Computed values

| compound | system | functional | remark | result |
|---|---|---|---|---|
| La2Si2O7 (amorphous) | reaction La-O + HBr → La-Br + H-O of one molecule with one La-O bond, at one 2.4 Å bond chosen for a low-lying TS, where the attacked La has 9 O neighbors and the leaving O has 1 Si and 2 La, at 103° and 134° to the bond | PBE0-D3(BJ) on r²SCAN+rVV10 geometries | a learned potential made the glass | computed band gap E_g at Γ of the pristine host (no molecule present) 6.68 eV |
| ZrSiO4 (amorphous) | reaction Si-O + NH3 → Si-NH2 + H-O of one molecule with one Si-O bond, at one 1.67 Å bond between the attacked Si (bonded to 4 O) and the leaving O (bonded to 1 Si and 2 Zr, at 98° and 105° to the bond), selected for its low transition state | PBE0-D3(BJ) on r²SCAN+rVV10 geometries | a learned potential made the glass; a higher saddle may lie on the way | computed HOMO–LUMO gap of the transition-state cell at Γ 6.08 eV |